Computed values

We ran r²SCAN+rVV10 with HSE06 band edges on a Ge atom occupying a P lattice site (Ge_P) in SrCaP2 (P-62m) (2e site, x = 0, y = 0, z = 0.19, in the growth limit that most favours the defect) and found that its formation energy at the VBM for charge state +2 is 1.70 eV, its formation energy at the VBM for charge state +1 is 1.20 eV, its formation energy at the VBM for charge state 0 is 1.38 eV and its formation energy at the VBM for charge state -1 is 1.95 eV.
When a Na vacancy (V_Na) in heidornite (Na2Ca3B5O8(SO4)2(OH)2Cl) is calculated with r²SCAN with HSE06 band edges (remark: further charges may be stable), the ε(−/0) − Ev is 1.96 eV and the Ec − ε(−/0) is 5.55 eV.